First-principles data

* Cu12Sn3Sb (Fmm2, orthorhombic): DFT (r2SCAN) (remark: doubtful: it includes the strain energy of another functional's geometry) formation energy 0.04 eV per atom
* NiGaSi2O6 (R3, rhombohedral), R3 order with 23% unlike pairs: DFT (PBEsol) (remark: doubtful: the cell isn't fully relaxed) formation energy -1.90 eV per atom
* LaPtAuPb2 (P4/nmm, tetragonal): DFT (PBEsol) formation energy -0.48 eV per atom
* Ag5Ni4 (I4/mmm, tetragonal): DFT (PBEsol) formation energy 0.10 eV per atom
* Hg2SeTe (Pmmn, orthorhombic): hybrid DFT (HSE06) (remark: doubtful: it includes the strain energy of another functional's geometry) formation energy -0.07 eV per atom
* ZrAgZn (P-62m, hexagonal): PET-MAD-S 1.6 (machine-learned potential) formation energy -0.14 eV per atom
* Sr3Ca3As4P2 (P-62m, hexagonal): DFT (PBEsol) formation energy -1.08 eV per atom
* Sn4S3Se (Pmm2, orthorhombic): r2SCAN+rVV10 formation energy -0.51 eV per atom
* CsGeO (I4/mmm, tetragonal): MACE-MPA-0 (machine-learned potential) (remark: doubtful: it relaxed to a cell whose proportions differ from the given one's by over 8%) formation energy -0.95 eV per atom
* NbNi (P4/mmm): MACE-MPA-0 (machine-learned potential) formation energy -0.14 eV per atom [experimental value: NbNi (phase not stated): formation enthalpy -45.2 kJ/mol]
* Ti5Co4Pt (P4/mmm): DFT (PBEsol) formation energy -0.50 eV per atom
* LiCa4TaNb2O12 (I4/mmm, tetragonal): hybrid DFT (HSE06) formation energy -2.88 eV per atom
* SnPtS4 (P2/m, monoclinic): RPA@r2SCAN formation energy -0.56 eV per atom
* HfZr2GeS8 (C222, orthorhombic): DFT-LDA (remark: doubtful: it includes the strain energy of another functional's geometry) formation energy -1.20 eV per atom
* Ga3B2P2Sb3 (I-4m2, tetragonal): rMS-RPBEl (remark: doubtful: it includes the strain energy of another functional's geometry) formation energy 0.15 eV per atom
* Mg2AuAlTe4 (I-42m): hybrid DFT (HSE06) formation energy -0.71 eV per atom
* PbHg5S4Se2 (P3m1, trigonal): DFT-LDA (remark: doubtful: it includes the strain energy of another functional's geometry) formation energy -0.19 eV per atom
* IrTaO4 (P2/c): DFT (PBEsol) formation energy -1.85 eV per atom
* Sc4FeCo3 (P4/mmm, tetragonal): DFT-LDA (remark: doubtful: it includes the strain energy of another functional's geometry) formation energy -0.34 eV per atom
* Al3S4 (Cmmm, orthorhombic): PET-MAD-S 1.6 (machine-learned potential) formation energy -1.09 eV per atom
* B7N3As2Sb2 (R3m, rhombohedral): revTPSS (remark: doubtful: it includes the strain energy of another functional's geometry) formation energy 0.48 eV per atom
* MnPt4Cd3 (Pmmm, orthorhombic): MACE-MPA-0 (machine-learned potential) formation energy -0.33 eV per atom
* LaTiAl2O6 (P4/mmm, tetragonal): AM05 (remark: doubtful: it includes the strain energy of another functional's geometry) formation energy -2.92 eV per atom
* MgAgZn2Te4 (Ama2, orthorhombic): hybrid DFT (HSE06) formation energy -0.51 eV per atom